{"formula": "ordered Ga0.125Al0.875As", "sg": "P-4m2", "case": "(001) plane strained biaxially by +1%", "xc": "GFN1-xTB (tight binding)", "energy relative to the unstrained cell [meV/atom]": 1.017, "mean in-plane stress, positive in tension [GPa]": 0.733}